DFT results

r2SCAN gives Y3MgRhIr2Zn2 (Amm2, no. 38) an interband ε2 (3 eV) of 14 and an interband ε2 (5 eV) of 7.1.